Simulation summary

## Sn6Cu5Au(11-20) (R-3), 10.8 Å film
DFT (r2SCAN) results
E_surf: 0.81 J/m^2